Simulation summary

Ba₂Pt₂ZnCd (C2/m) / BEEF-vdW / density of states within about 0.4 eV of the Fermi level: 0.440 states/eV per atom / energy of mixing from BaPtZn and BaPtCd in the P63/mmc structure: -0.720 meV/atom
ZrNb₂ReS₈ (P3m1), (0001) plane strained biaxially by -0.8% / LDA / density of states within about 0.4 eV of the Fermi level: 0.618 states/eV per atom / largest spin moment on one atom: 0.000 μB
Sn₂Si₂Ge (R3m) / optB88-vdW / density of states within about 0.4 eV of the Fermi level: 0.059 states/eV per atom
Pt₈NiAg (P2/m) / HSE06 / density of states within about 0.4 eV of the Fermi level: 0.578 states/eV per atom / spin polarisation near the Fermi level: -37.75 % / largest spin moment on one atom: 1.416 μB
SnSi₆C₂Ge₅ (R3m) / GFN1-xTB (tight binding) / density of states within about 0.4 eV of the Fermi level: 0.127 states/eV per atom
TaTi₂C₃ (P6̄m2) / HSE06 / density of states within about 0.4 eV of the Fermi level: 0.335 states/eV per atom
In₃NPSb (P1) / r2SCAN / density of states within about 0.4 eV of the Fermi level: 0.105 states/eV per atom
V₄MnOs₅ (Amm2) / r2SCAN / density of states within about 0.4 eV of the Fermi level: 0.749 states/eV per atom / highest zone-centre vibration of the computed cell: 331.3 cm⁻¹ / energy of mixing from V2Mn3 and V2Os3 in the I4/mmm structure: -25.74 meV/atom
Lu3BiSb2O6 (C2/m) / HSE06 (remark: doubtful: the k-mesh, or the interpolation on it, may be too coarse) / density of states within about 0.4 eV of the Fermi level: 0.158 states/eV per atom / energy of mixing from LuBiO2 and LuSbO2 in the R-3m structure: -2.453 meV/atom
YZrIr₂Ga (F222) / WC / density of states within about 0.4 eV of the Fermi level: 0.688 states/eV per atom
Ba₄SbAs (Cmcm) / r2SCAN / density of states within about 0.4 eV of the Fermi level: 0.555 states/eV per atom / highest zone-centre vibration of the computed cell: 121.0 cm⁻¹ / energy of mixing from Ba2As and Ba2Sb in the I4/mmm structure: 13.52 meV/atom
Ta₆CN₅ (R32) / AM05 / density of states within about 0.4 eV of the Fermi level: 0.320 states/eV per atom
W2PbP (Cmm2) / optB88-vdW / density of states within about 0.4 eV of the Fermi level: 0.620 states/eV per atom
Ti₈CO (Fm3̄m) / PBEsol / density of states within about 0.4 eV of the Fermi level: 1.026 states/eV per atom / shear modulus (Hill average): 85.12 GPa / Young's modulus (Hill average): 216.9 GPa / highest zone-centre vibration of the computed cell: 655.9 cm⁻¹ / energy of mixing from Ti4O and Ti4C in the Pm-3m structure: -24.72 meV/atom / Poisson's ratio (Hill average): 0.274
Sr3Hf2TiPt6 (Cmmm) / AM05 / density of states within about 0.4 eV of the Fermi level: 0.591 states/eV per atom
ZrV₅C₆ (P4/mmm), constrained to the ZrTi₅C₆ lattice / PBEsol / density of states within about 0.4 eV of the Fermi level: 0.647 states/eV per atom
Hf₃NbAl₂ (C2/m) / r2SCAN / density of states within about 0.4 eV of the Fermi level: 0.756 states/eV per atom
CaMgAgAu (Cm) / HSE06 / density of states within about 0.4 eV of the Fermi level: 0.396 states/eV per atom / energy of mixing from CaMgAu2 and CaMgAg2 in the R-3m structure: -14.47 meV/atom
Ca₄TaNbAs₆ (C2) / LDA / density of states within about 0.4 eV of the Fermi level: 0.218 states/eV per atom
Bi₈PdRh₃ (C2/m) / r2SCAN+D3(BJ)-ATM (remark: doubtful) / density of states within about 0.4 eV of the Fermi level: 0.405 states/eV per atom
Al2InP3 (P6322) / HSE06 / density of states within about 0.4 eV of the Fermi level: 0.242 states/eV per atom / highest zone-centre vibration of the computed cell: 361.0 cm⁻¹ / energy of mixing from AlP and InP in the P63/mmc structure: 86.98 meV/atom
Ba₂NiGe (Cm) / HSE06 / density of states within about 0.4 eV of the Fermi level: 0.529 states/eV per atom
Pb₂SiGe₂C (P3m1) / r2SCAN+rVV10 / density of states within about 0.4 eV of the Fermi level: 0.163 states/eV per atom
SrMgPdSi₂ (F222) / WC / density of states within about 0.4 eV of the Fermi level: 0.353 states/eV per atom
Pd₄Te₃Se₅ (P3m1) / r2SCAN / density of states within about 0.4 eV of the Fermi level: 0.408 states/eV per atom / highest zone-centre vibration of the computed cell: 208.7 cm⁻¹ / energy of mixing from PdTe2 and PdSe2 in the P-3m1 structure: 2.139 meV/atom
TaTi₃S₄Se₄ (P3m1) / HSE06+D3(BJ) / density of states within about 0.4 eV of the Fermi level: 0.281 states/eV per atom
YCo₂SiAs (Fmm2) / optB86b-vdW / density of states within about 0.4 eV of the Fermi level: 0.650 states/eV per atom / spin polarisation near the Fermi level: 12.66 % / largest spin moment on one atom: 0.539 μB
CuRuCo₄Ni₄ (P2/m) / LDA / density of states within about 0.4 eV of the Fermi level: 1.308 states/eV per atom / spin polarisation near the Fermi level: -38.61 % / largest spin moment on one atom: 1.592 μB
AgIn₂NiBi₂ (F222) / LDA / density of states within about 0.4 eV of the Fermi level: 0.485 states/eV per atom
Ca₂NbO₃ (C2/m) / HSE06 (remark: doubtful: a missing or small moment may come from starting with too little spin, or none) / density of states within about 0.4 eV of the Fermi level: 0.198 states/eV per atom
V₂SnWS₈ (Pmm2) / rVV10 / density of states within about 0.4 eV of the Fermi level: 0.519 states/eV per atom / spin polarisation near the Fermi level: 9.97 % / largest spin moment on one atom: 0.924 μB
Co₄Pt₂Ni₂AlSi₃ (Fmm2) / r2SCAN / density of states within about 0.4 eV of the Fermi level: 0.705 states/eV per atom / shear modulus (Hill average): 65.47 GPa / Young's modulus (Hill average): 176.4 GPa / highest zone-centre vibration of the computed cell: 438.4 cm⁻¹ / Poisson's ratio (Hill average): 0.347 / longitudinal speed of sound in a polycrystal: 5.560 km/s